Ba3LaY2Cu6O14 (Fmm2, no. 42) by r²SCAN -> plasma frequency 1.74 eV, rms Fermi velocity 5.14 ×10⁵ m/s, resistivity times mean free path 84.1 ×10⁻¹⁶ Ω m², lowest plasma frequency 0.19 eV, highest plasma frequency 3.00 eV, resistivity times mean free path along best axis 28.4 ×10⁻¹⁶ Ω m²
LaYMgAg (F-43m, no. 216) by r²SCAN -> plasma frequency 3.52 eV, rms Fermi velocity 3.62 ×10⁵ m/s, resistivity times mean free path 16.3 ×10⁻¹⁶ Ω m²